DFT results

crystal & space group & system & method & remark & result & expt. \\
\hline
rhombohedral GaInLa₂O₆ & R-3, no. 148 & - & r2SCAN & - & atomic volume 12.9 Å3/atom & - \\
rhombohedral PdIr & R-3m, no. 166 & - & vdW-DF2 & - & ab-plane ρ × λ 5.017 10⁻¹⁶ Ω m²; ρλ along the c-axis 4.829 10⁻¹⁶ Ω m² & - \\
Y2Pt3CuAl2 & P3m1 & - & PET-OMat-S (machine-learned potential) & - & arithmetic mean of the Voigt and Reuss shear moduli 46.75 GPa; Hill-averaged Young's modulus 123.2 GPa; elastic stiffness c11 193.9 GPa; elastic stiffness c12 107.2 GPa; elastic stiffness c13 66.17 GPa; elastic stiffness c33 159.3 GPa & - \\
rhombohedral ordered Ga₀.₂Al₀.₈N & R3m, no. 160 & - & PBEsol & - & calculated VBM–CBM gap 2.82 eV & - \\
orthorhombic AlInPAs & Pmm2, no. 25 & +2% equibiaxial strain in (001) & r2SCAN & without LO-TO splitting & highest-frequency Γ mode without LO–TO splitting 386 cm⁻¹ & - \\
SrTiIr & P4/nmm & - & r2SCAN & - & bulk resistivity at room temperature 91.0 uOhm cm & - \\
cubic AlNiRuMn & F-43m, no. 216 & uniaxial [001] strain of +2.25%, laterally clamped & PBEsol & - & net spin moment 0.99 μ_B/atom & - \\
rhombohedral Cd₂YPO₆ & R-3, no. 148 & - & HISS & without LO-TO splitting & highest-frequency Γ mode without LO–TO splitting 852 cm⁻¹ & - \\
AgPtNiZn & I-4m2 & - & LDA & doubtful: it includes the strain energy of another functional's geometry & ΔHf -0.10 eV atom⁻¹ & - \\
cubic strontium nickelate & Pm-3m, no. 221 & - & PET-OMat-S (machine-learned potential) & - & atomic volume 11.9 Å3/atom & - \\
trigonal Al₅GaPAs₅ & P3m1, no. 156 & -2.4% equibiaxial strain in (0001) & PET-OMAD-S (machine-learned potential) & - & strain energy per atom 13.09 meV per atom; avg. in-plane stress (+ = tension) -4.068 GPa & - \\
cubic tricopper nitride & - & uniaxial strain ∥ [111]: -1.5% & CAM-B3LYP & - & calculated minimum vertical band gap 4.385 eV; strain energy per atom 0.633 meV per atom; applied uniaxial stress (σ > 0 for tension) -0.948 GPa & Cu3N (Pm-3m): smallest direct gap 1.9 eV (direct Tauc gap, N-rich film sputtered in N2+Ar at 5.0 Pa, surface oxidised, transmission) \\
cubic AlNiGe & F-43m, no. 216 & uniaxial strain ∥ [110]: +2.4% & SevenNet-l3i5 (machine-learned potential) & without LO-TO splitting & highest-frequency Γ mode without LO–TO splitting 281 cm⁻¹ & - \\
Ca3Mg2Cu2P4 & P-3m1 & - & PBEsol & without LO-TO splitting & highest-frequency Γ mode without LO–TO splitting 363 cm⁻¹ & - \\
tetragonal BiZr₂ & I4/mmm, no. 139 & in the unit cell of Ti₂Bi & LDA & - & density of states within about 0.2 eV of the Fermi energy 0.828 states/eV per atom & - \\
orthorhombic ZnHgSTe & I2₁2₁2₁, no. 24 & uniaxial strain ∥ [001]: +0.75% & HSE06 & - & calculated minimum vertical band gap 1.168 eV & - \\
ZrPdPt7 & Fmm2 & - & r2SCAN & - & density of states within about 0.4 eV of the Fermi energy 0.804 states/eV per atom; highest Γ-point phonon frequency of the simulation cell 205.7 cm⁻¹; alloy formation enthalpy from the I4/mmm parent compounds ZrPt₈ and ZrPd₈ -10.71 meV per atom & - \\
monoclinic NbLaCa₂O₆ & C2/m, no. 12 & - & PBEsol & - & CBM effective mass 0.88 mₑ & - \\
Pd2CuGa & P4/mmm & - & PET-OMat-S (machine-learned potential) & - & ΔHf -0.47 eV atom⁻¹ & - \\
trigonal Pb₃S₂Se & P-3m1, no. 164 & - & r2SCAN & - & frequency of the lowest Γ-point optical mode (negative values denote imaginary frequencies) 32.23 cm⁻¹ & - \\
monoclinic ordered Mg₀.₆Zn₀.₃Cd₀.₁ & Cm, no. 8 & - & HSEsol & - & density of states within about 0.4 eV of the Fermi energy 0.274 states/eV per atom & - \\
tetragonal Na₄Fr₄Te₃Se & I4mm, no. 107 & uniaxial [110] strain of +3%, laterally clamped & PET-MAD-S 1.6 (machine-learned potential) & - & strain energy per atom 2.728 meV per atom; applied uniaxial stress (σ > 0 for tension) 0.745 GPa & - \\
ZrTi2Pt3Si3 & P3m1 & +1% biaxial strain in the (0001) plane & r2SCAN & - & atomic volume 17.8 Å3/atom & - \\
Cd2Mg5Se7 & R3m & - & r2SCAN & - & ΔHf -1.26 eV atom⁻¹ & - \\